When the (311) surface of IrSn2 [Fm-3m] (3.8 Å film) is calculated with GGA-PBEsol, the E_surf is 1.19 J/m².
We ran SevenNet-0 (machine-learned potential) on Ag4 Ta1 [#87] and found that its mean atomic volume is 17.9 Å^3/atom.
We ran MACE-MPA-0 (machine-learned potential) on ruthenium-site chromium in Al6 Ru1 [#63] (1 out of 4) and found that its energy of substitution is 1.72 eV.
When Ba2 Fe1 O9 Sn2 Sr1 [#156] is calculated with HSE, the formation energy from the elements is -2.12 eV per atom.